Computed values

When AuNi₂CrN (P4/mmm) is calculated with GGA-PBEsol (remark: not the ground state; doubtful), the near-Fermi-level density of states (DOS, window half-width ≈ 0.2 eV) is 0.674 states/eV per atom.
When CuPd₇ (I4/mmm) (at the lattice parameters of Ag₇Cu) is calculated with rev-vdW-DF2, the near-Fermi-level density of states (DOS, window half-width ≈ 0.2 eV) is 1.802 states/eV per atom.